Q: What does Boltzmann equation in r2SCAN+U give for AlCrO3 (space group R-3)?
A: The wave-like tunneling fraction of the lattice thermal conductivity at 300 K from the Boltzmann transport equation with r2SCAN+U is 1.00 % and the average phonon linewidth-to-frequency ratio at 300 K from the Boltzmann transport equation with r2SCAN+U is 0.60 %.

Q: What does Boltzmann equation in r2SCAN+U give for pseudobrookite-type magnesium dititanate?
A: The wave-like tunneling fraction of the lattice thermal conductivity at 300 K from the Boltzmann transport equation with r2SCAN+U is 6.21 %, the lattice thermal conductivity anisotropy κ_max/κ_min at 300 K (r2SCAN+U, BTE) is 1.14, the r2SCAN+U BTE phonon thermal conductivity κph in the direction of poorest heat conduction at 300 K is 10.22 W/m-K, the average phonon linewidth-to-frequency ratio at 300 K from the Boltzmann transport equation with r2SCAN+U is 2.59 % and the average lattice thermal conductivity at 300 K from the Boltzmann transport equation with r2SCAN+U is 10.90 W/m-K.

Q: What does Boltzmann equation in r2SCAN+U give for V2SiO4 (space group Fd-3m, No. 227)?
A: The wave-like tunneling fraction of the lattice thermal conductivity at 300 K from the Boltzmann transport equation with r2SCAN+U is 1.46 % and the r2SCAN+U average phonon linewidth-to-frequency ratio at 300 K is 0.6 %.

Q: What does Boltzmann equation in r2SCAN+U give for LiVHAs2O8 (space group Pc, No. 7)?
A: The wave-like tunneling fraction of the lattice thermal conductivity at 300 K from the Boltzmann transport equation with r2SCAN+U is 25.00 % and the average phonon linewidth-to-frequency ratio at 300 K from the Boltzmann transport equation with r2SCAN+U is 3.80 %.

Q: What does Boltzmann equation in r2SCAN+U give for monoclinic CuO (space group C2/c)?
A: The wave-like tunneling fraction of the lattice thermal conductivity at 300 K from the Boltzmann transport equation with r2SCAN+U is 0.39 % and the r2SCAN+U average phonon linewidth-to-frequency ratio at 300 K is 0.9 %.

Q: What does Boltzmann equation in r2SCAN+U give for PdFeNi2O6 (space group R3, No. 146)?
A: The wave-like tunneling fraction of the lattice thermal conductivity at 300 K from the Boltzmann transport equation with r2SCAN+U is 2.00 % and the average phonon linewidth-to-frequency ratio at 300 K from the Boltzmann transport equation with r2SCAN+U is 1.20 %.

Q: What does Boltzmann equation in r2SCAN+U+rVV10 give for ZrVCl6 (space group P-31c)?
A: The wave-like tunneling fraction of the lattice thermal conductivity at 300 K from the Boltzmann transport equation with r2SCAN+U is 7.00 % and the frequency-normalised mean phonon broadening at 300 K in r2SCAN+U with van der Waals interactions is 1.8 %.

Task: estimate the Boltzmann equation in r2SCAN+U+rVV10 result for VMoO5 (vanadyl molybdate) (space group P4/n, No. 85).
Answer: wave-like tunneling fraction of the lattice thermal conductivity at 300 K from the Boltzmann transport equation with r2SCAN+U 6.00 % and average phonon linewidth-to-frequency ratio at 300 K from the Boltzmann transport equation with r2SCAN+U 1.80 %

Task: estimate the Boltzmann equation in r2SCAN+U result for Cr8Mn3MgO16 (space group P-4m2, No. 115).
Answer: wave-like tunneling fraction of the lattice thermal conductivity at 300 K from the Boltzmann transport equation with r2SCAN+U 1.00 % and average phonon linewidth-to-frequency ratio at 300 K from the Boltzmann transport equation with r2SCAN+U 0.50 %

Q: What does Boltzmann equation in r2SCAN+U+rVV10 give for Mn2TlCl6 (space group P-31m, No. 162)?
A: The wave-like tunneling fraction of the lattice thermal conductivity at 300 K from the Boltzmann transport equation with r2SCAN+U is 24.57 % and the average phonon linewidth-to-frequency ratio at 300 K from the Boltzmann transport equation with r2SCAN+U is 7.14 %.

Task: estimate the Boltzmann equation in r2SCAN+U result for alpha-nickel molybdate.
Answer: wave-like tunneling fraction of the lattice thermal conductivity at 300 K from the Boltzmann transport equation with r2SCAN+U 9.00 % and average phonon linewidth-to-frequency ratio at 300 K from the Boltzmann transport equation with r2SCAN+U 2.10 %

Task: estimate the Boltzmann equation in r2SCAN+U result for Fe2TiO5 (space group Cmcm).
Answer: wave-like tunneling fraction of the lattice thermal conductivity at 300 K from the Boltzmann transport equation with r2SCAN+U 7.62 % and average phonon linewidth-to-frequency ratio at 300 K from the Boltzmann transport equation with r2SCAN+U 3.07 %

Q: What does Boltzmann equation in r2SCAN+U give for MnSrO2I (space group Cmcm, No. 63)?
A: The wave-like tunneling fraction of the lattice thermal conductivity at 300 K from the Boltzmann transport equation with r2SCAN+U is 4.21 % and the average phonon linewidth-to-frequency ratio at 300 K from the Boltzmann transport equation with r2SCAN+U is 2.02 %.

Q: What does Boltzmann equation in r2SCAN+U give for VLi5Si2O8 (space group C2, No. 5)?
A: The wave-like tunneling fraction of the lattice thermal conductivity at 300 K from the Boltzmann transport equation with r2SCAN+U is 9.13 % and the average phonon linewidth-to-frequency ratio at 300 K from the Boltzmann transport equation with r2SCAN+U is 2.59 %.

Q: What does Boltzmann equation in r2SCAN+U give for ZnMn2O4 (zinc manganite) (space group I41/amd, No. 141)?
A: The wave-like tunneling fraction of the lattice thermal conductivity at 300 K from the Boltzmann transport equation with r2SCAN+U is 2.61 % and the r2SCAN+U average phonon linewidth-to-frequency ratio at 300 K is 1.4 %.

Task: estimate the Boltzmann equation in r2SCAN+U result for TaCuO3 (space group C2/m, No. 12).
Answer: wave-like tunneling fraction of the lattice thermal conductivity at 300 K from the Boltzmann transport equation with r2SCAN+U 10.38 %, lattice thermal conductivity anisotropy κ_max/κ_min at 300 K (r2SCAN+U) 2.82, smallest principal value of the r2SCAN+U lattice thermal conductivity tensor at 300 K 1.81 W/m-K, r2SCAN+U average phonon linewidth-to-frequency ratio at 300 K 2.9 % and average lattice thermal conductivity at 300 K from the Boltzmann transport equation with r2SCAN+U 3.10 W/m-K

Q: What does Boltzmann equation in r2SCAN+U give for Mn5O8 (space group C2/m, No. 12)?
A: The wave-like tunneling fraction of the lattice thermal conductivity at 300 K from the Boltzmann transport equation with r2SCAN+U is 2.39 % and the r2SCAN+U average phonon linewidth-to-frequency ratio at 300 K is 1.0 %.

Q: What does Boltzmann equation in r2SCAN+U give for monoclinic manganese metagermanate?
A: The wave-like tunneling fraction of the lattice thermal conductivity at 300 K from the Boltzmann transport equation with r2SCAN+U is 8.54 % and the average phonon linewidth-to-frequency ratio at 300 K from the Boltzmann transport equation with r2SCAN+U is 2.03 %.

Task: estimate the Boltzmann equation in r2SCAN+U result for CaNi(CO3)2 (space group R-3).
Answer: wave-like tunneling fraction of the lattice thermal conductivity at 300 K from the Boltzmann transport equation with r2SCAN+U 5.10 % and average phonon linewidth-to-frequency ratio at 300 K from the Boltzmann transport equation with r2SCAN+U 1.72 %

Q: What does Boltzmann equation in r2SCAN+U give for PdMnBi2O6 (space group C2/c, No. 15)?
A: The wave-like tunneling fraction of the lattice thermal conductivity at 300 K from the Boltzmann transport equation with r2SCAN+U is 16.46 % and the average phonon linewidth-to-frequency ratio at 300 K from the Boltzmann transport equation with r2SCAN+U is 3.78 %.

Task: estimate the Boltzmann equation in r2SCAN+U result for double perovskite MoMnBa2O6 (space group Fm-3m, No. 225).
Answer: wave-like tunneling fraction of the lattice thermal conductivity at 300 K from the Boltzmann transport equation with r2SCAN+U 9.96 % and average phonon linewidth-to-frequency ratio at 300 K from the Boltzmann transport equation with r2SCAN+U 2.91 %

Q: What does Boltzmann equation in r2SCAN+U give for Mg2Ni2Ta2O9 (space group P-3c1)?
A: The wave-like tunneling fraction of the lattice thermal conductivity at 300 K from the Boltzmann transport equation with r2SCAN+U is 5.44 % and the average phonon linewidth-to-frequency ratio at 300 K from the Boltzmann transport equation with r2SCAN+U is 1.90 %.

Task: estimate the Boltzmann equation in r2SCAN+U result for MnBa2O3 (space group C2/c, No. 15).
Answer: wave-like tunneling fraction of the lattice thermal conductivity at 300 K from the Boltzmann transport equation with r2SCAN+U 19.14 % and average phonon linewidth-to-frequency ratio at 300 K from the Boltzmann transport equation with r2SCAN+U 3.91 %

Q: What does Boltzmann equation in r2SCAN+U give for MoAl2O6 (space group P42/mnm, No. 136)?
A: The wave-like tunneling fraction of the lattice thermal conductivity at 300 K from the Boltzmann transport equation with r2SCAN+U is 6.00 %, the lattice thermal conductivity anisotropy κ_max/κ_min at 300 K (r2SCAN+U, BTE) is 1.17, the r2SCAN+U BTE phonon thermal conductivity κph in the direction of poorest heat conduction at 300 K is 11.45 W/m-K, the average phonon linewidth-to-frequency ratio at 300 K from the Boltzmann transport equation with r2SCAN+U is 1.90 % and the average lattice thermal conductivity at 300 K from the Boltzmann transport equation with r2SCAN+U is 12.77 W/m-K.

Q: What does Boltzmann equation in r2SCAN+U give for spinel CdFe2O4 (space group Fd-3m)?
A: The wave-like tunneling fraction of the lattice thermal conductivity at 300 K from the Boltzmann transport equation with r2SCAN+U is 5.87 % and the average phonon linewidth-to-frequency ratio at 300 K from the Boltzmann transport equation with r2SCAN+U is 2.42 %.

Q: What does Boltzmann equation in r2SCAN+U give for inverse trirutile Cr2WO6 (space group P42/mnm)?
A: The wave-like tunneling fraction of the lattice thermal conductivity at 300 K from the Boltzmann transport equation with r2SCAN+U is 1.36 % and the average phonon linewidth-to-frequency ratio at 300 K from the Boltzmann transport equation with r2SCAN+U is 0.84 %.

Q: What does Boltzmann equation in r2SCAN+U give for MnMg3O4 (space group I4/mmm, No. 139)?
A: The wave-like tunneling fraction of the lattice thermal conductivity at 300 K from the Boltzmann transport equation with r2SCAN+U is 2.74 % and the r2SCAN+U average phonon linewidth-to-frequency ratio at 300 K is 1.4 %.

Q: What does Boltzmann equation in r2SCAN+U give for Li5Cr2V3O10 (space group P-1)?
A: The wave-like tunneling fraction of the lattice thermal conductivity at 300 K from the Boltzmann transport equation with r2SCAN+U is 6.16 % and the average phonon linewidth-to-frequency ratio at 300 K from the Boltzmann transport equation with r2SCAN+U is 1.61 %.

Q: What does Boltzmann equation in r2SCAN+U give for V3MgO8 (space group P21/c, No. 14)?
A: The wave-like tunneling fraction of the lattice thermal conductivity at 300 K from the Boltzmann transport equation with r2SCAN+U is 32.98 % and the average phonon linewidth-to-frequency ratio at 300 K from the Boltzmann transport equation with r2SCAN+U is 3.53 %.

Task: estimate the Boltzmann equation in r2SCAN+U result for FePO4·H2O (space group C2/c, No. 15).
Answer: wave-like tunneling fraction of the lattice thermal conductivity at 300 K from the Boltzmann transport equation with r2SCAN+U 6.96 % and average phonon linewidth-to-frequency ratio at 300 K from the Boltzmann transport equation with r2SCAN+U 2.13 %

Task: estimate the Boltzmann equation in r2SCAN+U result for V2Si2O7 (space group P-1, No. 2).
Answer: wave-like tunneling fraction of the lattice thermal conductivity at 300 K from the Boltzmann transport equation with r2SCAN+U 5.68 % and r2SCAN+U average phonon linewidth-to-frequency ratio at 300 K 2.2 %

Q: What does Boltzmann equation in r2SCAN+U give for Mn2BiO6 (space group P-31m, No. 162)?
A: The wave-like tunneling fraction of the lattice thermal conductivity at 300 K from the Boltzmann transport equation with r2SCAN+U is 4.45 % and the average phonon linewidth-to-frequency ratio at 300 K from the Boltzmann transport equation with r2SCAN+U is 0.93 %.